Simulation summary

OsSbTe [P2₁/c], for T = 600 K
functional: r²SCAN
lattice component of thermal conductivity (κl): 10 W m⁻¹ K⁻¹
lattice thermal conductivity κ_pure of isotopically pure material: 10 W m⁻¹ K⁻¹
lattice thermal conductivity of a polycrystal with 100 nm grains: 6.5 W m⁻¹ K⁻¹
thermal diffusivity of the lattice: 5.5 mm²/s
CV/V: 1.82 MJ/(m³ K)
Cv-weighted anharmonic phonon linewidth as % of frequency: 0.43